DFT results

wurtzite aluminium nitride, nitrogen monovacancy paired with a zinc atom occupying an aluminum lattice site, charge -1, spin 1/2, about Cs symmetry, nucleus: Al with 3 N at 1.90 to 1.94 Å, 3.11 Å from the atom with the most spin, mean of 2 alike
functional: r²SCAN on HSE06 geometries
aluminum-27 nuclear quadrupole coupling eQV_zz/h: 6.20 MHz
net unpaired spin inside the atomic Voronoi polyhedron: 0.171 electrons

HfO2 (Pca21), Al on Hf's site next to Si on Hf's site, charge 0, spin 1/2, about C1 symmetry, nucleus: Al with 5 O at 1.86 to 1.95 Å, part of the defect, 1.95 Å from the atom with the most spin
functional: r²SCAN on HSE06 geometries
remark: a lower, rearranged state exists; the electron may be partly the host's own
aluminum-27 nuclear quadrupole coupling eQV_zz/h: -4.30 MHz
net unpaired spin inside the atomic Voronoi polyhedron: -0.009 electrons

theta-aluminum(III) oxide, aluminum monovacancy paired with a nitrogen atom occupying an oxygen lattice site, charge +3, spin 1/2, on the Al site with 4 O at a mean 1.77 Å and the O site with 3 Al at a mean 1.83 Å, about Cs symmetry, nucleus: Al with 4 O at 1.74 to 1.89 Å, 2.86 Å from the atom with the most spin, mean of 2 alike
functional: PBEsol on HSE06 geometries
aluminum-27 nuclear quadrupole coupling eQV_zz/h: 16.0 MHz
net unpaired spin inside the atomic Voronoi polyhedron: 0.002 electrons